InGaZnO4 (amorphous), O atom (bonded to 2 In and 1 Zn; to 3 In and 1 Zn without the defect; 2.26 Å from the defect) at interstitial H (charge -1; as a hydroxyl; nearest metals Ga at 2.7 Å, In at 2.8 Å, In at 2.8 Å, Zn at 2.9 Å and In at 2.9 Å) by DFT (r2SCAN) (remark: not checked against measurements; a learned potential made the glass; it may ionize in a larger cell; metals trap two of the electrons, and in HSE06 such forms are almost never as stable as charge +1; without the cell's charged background, about 0.2 eV higher per unit of positive charge; with the core hole its sign may differ) -> initial-state chemical shift of the O 1s binding energy from its mean in the defect-free film -0.74 eV, change in the atom's initial-state O 1s binding energy on introducing the defect -1.03 eV
α-cristobalite SiO2(101) with a single-silanol density of 4.9 nm⁻², band of the antisymmetric Hf-O stretch of O bonded to C and Hf (one mode per cell) at the reacting site after the step O-H* + Hf(OMe)4 → O-Hf(OMe)3* + MeOH, 1.6 nm² cell by rev-vdW-DF2 (remark: such values missed their lab check in r2SCAN+rVV10; the product may have lower forms; less sure, as it couples to atoms that were held) -> harmonic wavenumber 453 cm^-1